At the transition-state theory on optB88-vdW//r2SCAN+rVV10 level, the reaction [C4H10O3P]* + Ru(tmm)(CO)3 → [C4H10O3P]Ru(tmm)(CO)2* + CO (Ru(tmm)(CO)3 = tricarbonyl(trimethylenemethane)ruthenium) at a full inhibitor layer of butylphosphonic acid (bound by BuPO3H2 → PC4H10O3* + ½ H2; 5.9 per nm²), less one molecule per cell, on Mo(110) (clean surface) (A = 1.54 nm², P = 10 Pa) (remark: not checked against measurements; from a constrained structure, not a true saddle; the reference layer relaxed to a lower form; with estimated vibrations) shows an activation energy for reaction out of the adsorbed state from the Arrhenius equation at 250 °C of 4.97 eV, a log10 of the rate constant from the adsorbed state in s⁻¹ at 250 °C of -37.1 and a lg of the reactive collision probability at the surface at 250 °C of -50.4.
According to PBEsol on r2SCAN+rVV10 geometries, an anatase cell of 16 TiO2 units with 1 Al and 1 Ta occupying Ti positions (most stable configuration found, fully relaxed cell, orthorhombic Pmm2, parent anatase axes with a ≤ b) (remark: not checked against measurements) has an avg. Ta Born effective charge (BEC, aa component) of 5.90 e, a ⟨Z*_bb⟩ of Ta of 7.42 e, an avg. Ta Born effective charge (BEC, cc component) of 6.97 e, an avg. O Born effective charge (BEC, aa component) of -3.14 e, a ⟨Z*_bb⟩ of O of -3.15 e and an avg. O Born effective charge (BEC, cc component) of -2.76 e.
According to RPBE//r2SCAN+rVV10, H2 adsorbed on bare WC(0001), ending in W (0.88 nm² cell) (remark: not checked against measurements) has a ΔE_ads for the molecularly adsorbed state (negative = stable) of -0.23 eV.
At the HSE06 level, the In–In complex (In_Si–In_Si) in diamond cubic Si (space group #227) (charge -1, spin 1/2, about D3d symmetry, nucleus: In with 3 Si at 2.51 Å and 1 In at 2.78 Å, part of the defect and with the most spin, mean of 2 alike) shows a spin density integrated over the atom's Voronoi cell of 0.257 electrons, a l = 0 projected spin population in the atom's PAW sphere of 0.012 electrons, a local p-channel spin population (PAW-sphere projection) of 0.251 electrons and a d-orbital spin population in the atom's PAW sphere of 0.013 electrons.
According to LDA, polar orthorhombic HfO2 (space group 29) with cation-site Y at 6.25% and compensating O vacancies on 1.56% of the O sublattice ((001) film, +2% biaxial strain, Hf30Y2O63 SQS cell, single domain, axis 1 = long axis, axis 3 ∥ P (fluorite reference)) (remark: not checked against measurements) has an effective thin-film piezoelectric coefficient d33,f (substrate-clamped, along the surface normal) of -5.44 pm/V.
According to rev-vdW-DF2, the reaction Ta(HN(CH3)2)(N(CH3)2)N* → Ta(N(CH3)2)N* + HN(CH3)2* on N-terminated ε-TaN(10-11) has a length of the breaking Ta-N bond in the transition state of 3.85 Å, a magnitude of the imaginary frequency at the transition state in the rigid-slab approximation of 77 1/cm, a Q_ads^TS (Bader, net) of 0.13 e and a ZPE correction to E_a,fwd of -0.09 eV.
At the harmonic transition-state theory on r2SCAN+rVV10//rev-vdW-DF2 level, H2O(ad) + O(ad) → 2 OH(ad) on TaSi2(10-12) (Si termination) (remark: the same calculation in rev-vdW-DF2 missed its lab check on barriers) shows a base-10 logarithm of the per-site reverse rate constant in s⁻¹ at 300 °C and unit coverages of 7.7.
According to transition-state theory on optB88-vdW//r2SCAN+rVV10, the reaction MoCl5 → MoCl5* (between the inhibitors) at a full inhibitor layer of iodoethane (bound by EtI → C2H4* + I* + ½ H2; 2.7 per nm²) on W(110) (clean surface) (A = 1.48 nm², P = 10 Pa) (remark: not checked against measurements; from a constrained structure, not a true saddle; the inhibitors move aside, over an unknown barrier; the top may be a constrained point on the way into the layer; with estimated vibrations) has a base-10 logarithm of the reverse rate coefficient in s⁻¹ at 400 °C of 7.8.
At the PBEsol on HSE06 geometries level, the N–Si complex (N_O–Si_In) in bixbyite In2O3 (charge +3, spin 1/2, on the In site with 6 O at a mean 2.19 Å, about C1 symmetry, nucleus: In with 5 O at 2.12 to 2.15 Å, 3.0 Å from the atom with the most spin) (remark: the isotropic part lacks core polarization) shows a ¹¹⁵In isotropic hyperfine constant of -14.2 MHz and a ¹¹⁵In anisotropic HF coupling A_aniso (A∥ = A_iso + 2A_aniso) of 1.04 MHz.
According to r2SCAN+rVV10, a Co atom (in C6H5CoO; bonded to 6 C, and to 3 Ru of the surface) of reacted CoCp(CO)2 (split into C6H5CoO (on Ru) and CO (on Ru)) on bare Ru(0001) (coverage 0.99 per nm²) (remark: other products may be lower) has a length of the shortest cobalt–carbon bond of 1.79 Å, a longest Co-C bond distance of 2.09 Å, a shortest adsorbate–surface Co–Ru distance of 2.48 Å, a length of the longest bond from cobalt to surface ruthenium of 2.60 Å and a vertical distance above the highest heavy atom of the adsorbate-free surface of 2.0 Å.
According to r2SCAN with HSE06 band edges, P substituting for Al (P_Al) in α-Al2O3 (space group #167) (at the chemical-potential limit giving the lowest formation energy, Δμ(P) = 0 eV, Δμ(Al) = -2.95 eV (elemental references)) (remark: not checked against measurements) has a formation energy in the +2 charge state with the Fermi level at the valence band maximum of -4.55 eV, a formation energy in the +1 charge state with the Fermi level at the valence band maximum of 0.36 eV, a formation energy in the 0 charge state with the Fermi level at the valence band maximum of 4.94 eV, a formation energy in the -1 charge state with the Fermi level at the valence band maximum of 10.99 eV, a formation energy in the -2 charge state with the Fermi level at the valence band maximum of 17.39 eV and a formation energy with the Fermi level at midgap of 3.56 eV.
At the binary-encounter-Bethe (BEB) theory on Hartree-Fock orbitals with an ωB97M-V threshold level, gaseous NClBr2 (name: dibromochloroamine) (remark: not checked against measurements) shows a peak total electron-impact ionisation cross-section of 12.3 Å² and an energy of the electron-impact ionisation cross-section maximum of 69 eV.
At the rev-vdW-DF2//r2SCAN+rVV10 level, H2 adsorbed on amorphous Si3N4 with 4.3 NH2 and 4.3 NH per nm², carrying the product of N-H* + Mo(NtBu)2(NMe2)2 → N-Mo(NtBu)2(NMe2)* + HNMe2 (slab cell with a surface area of 2.33 nm²) (remark: not checked against measurements; one patch of a glass that a learned potential made; the slab has a lower form) shows a ΔE_ads for the molecularly adsorbed state (negative = stable) of -0.10 eV.
According to LAK on r2SCAN geometries, an O atom (bonded to 1 In, 1 Ga and 1 Zn; to 1 In, 2 Ga and 1 Zn without the defect; 1.59 Å from the defect) at interstitial H (charge +1; as a hydroxyl; nearest metals Ga at 2.5 Å, Zn at 2.6 Å, In at 2.7 Å, Zn at 2.8 Å and In at 3.0 Å) in non-crystalline In–Ga–Zn oxide with [In]:[Ga]:[Zn] = 2:1:1 (remark: such values missed their lab check; a learned potential made the glass; includes a lasting rearrangement of the glass) has a C_Q (e²qQ/h) of ¹⁷O of -2.87 MHz.
According to r2SCAN+rVV10, m-ZrO2(-111), initially bare, θ(HCl) = 3.0 nm⁻² (A = 1.33 nm² per surface cell) has a pre-modification mean Bader charge of surface O that becomes bonded to 1 added H of -1.24 e, an average Bader charge on surface O atoms with 1 added H, after surface modification of -1.30 e, an average backbond length to Zr before the modification for surface O bound to 1 of the added H (intact backbonds only) of 2.026 Å and a final mean length of surviving O–Zr back bonds at surface O coordinated by 1 added H of 2.230 Å.
According to r2SCAN ΔSCF on r2SCAN+rVV10 geometries, a Hf atom (in C10H26HfN3; bonded to 3 N, and to 2 O of the surface) of the adsorbed product of the step O-Hf(NEt2)3* → O-Hf(NHEt)(NEt2)2* + CH2=CH2 (earlier: Hf(NEt2)4 binds at O-H and loses NEt2 as HNEt2) on α-cristobalite SiO2(101) surface with 4.9 single silanol groups per nm² (adsorbed at a surface density of 0.61 × 10¹⁴ per cm²) (remark: not checked against measurements; the product may have lower forms; less sure for a transition metal in a compound) has a core-level Hf 4f7/2 binding-energy shift (relative to Hf bonded to 4 N in gaseous Hf(NEt2)4) of 0.87 eV, an initial-state part of the Hf 4f7/2 shift (relative to Hf bonded to 4 N in gaseous Hf(NEt2)4) of 1.21 eV and a final-state (screening) part of the Hf 4f7/2 shift (relative to Hf bonded to 4 N in gaseous Hf(NEt2)4) of -0.34 eV.